Computed values

crystal, symmetry, method, remark, energy of mixing from RaIrPtO6 and RaIrPtSe6 in the P312 structure [meV/atom]
monoclinic PtIrRaSe4O2, "C2, monoclinic", r2SCAN, doubtful: the cell and its end members may not have kept one structure, 12.28